Calculated properties

1. KFe2Sb2 in Cmmm: r2SCAN volume 26.0 Å³ per atom
2. Ga5Cu2O2N in Pmm2: r2SCAN volume 15.0 Å³ per atom